formula	symmetry	case	theory	remark	surface formation energy [J/m²]	experiment
K	Im-3m	(001) surface, 7.8 Å film	WC	doubtful: it includes the strain energy of another functional's geometry	0.1	K (bcc, Im-3m): mean surface energy 0.149 J/m²
L12 ScPd₃ (111)	Pm3̄m, #221	9.1-Å-thick slab	PET-OMat-S (machine-learned potential)	-	1.4	-
YAlO₃ (112̄0)	R3̄c, #167	10.5-Å-thick slab	SevenNet-l3i5+D3(BJ) (machine-learned potential)	-	1.7	-
ordered Hf₀.₅Zr₀.₅O₂ (010)	Pmmn, #59	7.1-Å-thick slab	LAK	doubtful: it includes the strain energy of another functional's geometry	1.3	-
moganite (SiO₂)	C2/c, #15	(001) surface plane, 3.4-Å-thick slab	WC	doubtful: it includes the strain energy of another functional's geometry	0.9	SiO2 (phase not stated): mean surface energy 0.2577 J/m² (powder, filler surface in air, sum of dispersion and polar components, gravimetric wetting measurement)
ordered Hf₀.₅Ti₀.₅N (112̄0)	P6̄m2, #187	4.5-Å-thick slab	SevenNet-0 (machine-learned potential)	-	2.3	-
ZrCoBi	F-43m	(110) surface, 11.0 Å film	r²SCAN	-	1.6	-
CoAs₂ (010)	P2₁/c, #14	8.7-Å-thick slab	GGA-PBEsol	-	1.5	-
TiGeO4	Cmmm	(010) surface, 6.4 Å film	r²SCAN	-	0.9	-
C40 TaSi2	P6422	(0001) surface, 11.0 Å film	vdW-DF-cx	doubtful: it includes the strain energy of another functional's geometry	2.8	-
Si₂CGe (112̄0)	P3m1, #156	8.5-Å-thick slab	LDA	doubtful: it includes the strain energy of another functional's geometry	0.5	-
ordered In₀.₂₅Ga₀.₂₅Al₀.₅P (010)	Cm, #8	7.9-Å-thick slab	PET-MAD-S 1.6 (machine-learned potential)	-	0.9	-
ZrTiO4	I-4m2	(100) surface, 5.9 Å film	rigid-ion Morse (force field)	-	1.7	-
Mg4ZnO5	I4/m	(110) surface, 18.9 Å film	GGA-PBE	doubtful: it includes the strain energy of another functional's geometry	1.6	-
zincblende GaN (110)	F4̄3m, #216	6.4-Å-thick slab	GGA-PBE	doubtful: it includes the strain energy of another functional's geometry	1.8	-
MgGeN₂ (112̄0)	P3m1, #156	4.8-Å-thick slab	GGA-PBEsol	-	1.4	-